Simulation summary

crystal  space group  case  theory  remark  result
C₂Si₃  C2/m, No. 12  -  LDA  doubtful: it includes the strain energy of another functional's geometry  formation energy 0.30 eV per atom
LaYO₃  C2/m, No. 12  (001) biaxial strain, ε = -2%  mBJ  -  theoretical band gap 4.77 eV
Al₃As₂Sb  Imm2, No. 44  +2% biaxial strain in (001), no Poisson relaxation  r2SCAN+D3(BJ)  -  energy relative to the unstrained cell 9.174 meV/atom; mean in-plane stress, positive in tension 2.921 GPa
TaNbC2  P-6m2  -1.2% biaxial strain in the (10-10) plane  PET-OMAD-S (machine-learned potential)  -  volume 11.0 Å³ per atom